Computed values

- GdSiI [P-3m1]: HSE06 hybrid DFT calculated band gap 0.00 eV
- Mg3MnTa3N8 [R-3m]: HSE06 hybrid DFT calculated band gap 0.00 eV
- C10H11Br2CuNO5S [P-1]: HSE06 hybrid DFT calculated band gap 2.92 eV
- LiSiON [Pca21]: HSE06 hybrid DFT calculated band gap 7.14 eV